Computed values

Task: estimate the PBEsol on HSE06 geometries result for Ti_{Si}-C_{i} in 4H-carborundum (4H polytype, charge +1, spin 1/2, on the quasi-cubic site of Si, about Cs symmetry, nucleus: C with 1 C at 1.29 Å, 1 Si at 1.78 Å and 1 Ti at 2.07 Å, part of the defect, 1.29 Å from the atom with the most spin) (remark: this charge is never the stable one).
Answer: isotropic ¹³C hyperfine coupling constant -2.50 MHz, dipolar ¹³C hyperfine coupling constant T (A∥ = a_iso + 2T) 15.0 MHz and Voronoi spin population of the atom 0.141 electrons

Q: What does r²SCAN on HSE06 geometries give for Al_{C}-V_{C} in carbon (C) (Fd-3m) (charge 0, spin 1/2, about Cs symmetry, nucleus: C with 4 C at 1.53 to 1.54 Å, 2.45 Å from the atom with the most spin, mean of 4 alike) (remark: in a test radical the isotropic part was over 25% off the all-electron value)?
A: The isotropic ¹³C hyperfine coupling constant is 9.86 MHz and the dipolar ¹³C hyperfine coupling constant T (A∥ = a_iso + 2T) is 2.31 MHz.

Q: What does PBEsol on HSE06 geometries give for C_{N}-Sc_{Al} in aluminium nitride (AlN) (charge 0, spin 1/2, about C3v symmetry, nucleus: C with 3 Al at 1.94 to 1.95 Å and 1 Sc at 2.12 Å, part of the defect and with the most spin)?
A: The isotropic ¹³C hyperfine coupling constant is 39.9 MHz, the dipolar ¹³C hyperfine coupling constant T (A∥ = a_iso + 2T) is 55.3 MHz and the Voronoi spin population of the atom is 0.616 electrons.